* monoclinic zirconia [No. 14], iron incorporated on the zirconium sublattice (Fe_Zr), charge +1, spin 5/2, about C1 symmetry, nucleus: Zr with 7 O at 2.04 to 2.29 Å, 3.15 Å from the atom with the most spin: r2SCAN on HSE06 geometries (remark: not checked against measurements) quadrupole coupling eQVzz/h of ⁹¹Zr -22.4 MHz